[HSE] RbMgMnCl6 (C2), (100) surface, 6.5 Å film: net magnetic moment μ = 0.44 μB per atom
[GGA-PBEsol] Ga2Al5As7 (#8), neutral As_i, 42-atom host supercell, chemical potentials taken from the elemental phases: formation energy = 3.27 eV
[HSE] (110) Y2PtIn surface (#123), slab thickness = 5.0 Å: E_vac − EF = 3.21 eV
[GGA-PBEsol] Ba3Ni2RuIr3As6 (#22): E_form = -0.65 eV per atom
[r²SCAN] Zr4NiP (#124): atomic volume = 18.6 Å3/atom
[BEEF-vdW] Pd2Cu7AlSn2 (#44): computed band gap = 0.00 eV
[EAM (force field)] Ni4PdAg3 (#69): incompressibility = 133 GPa
[SevenNet-0 (machine-learned potential)] RbLiRuF6 (#149): second-order elastic constant C44 = 11.75 GPa, ν (Hill average) = 0.325, longitudinal sound speed in the polycrystalline material = 3.527 km s⁻¹, S-wave velocity of the polycrystalline material = 1.795 km s⁻¹, elastic Debye temperature θD = 233.0 K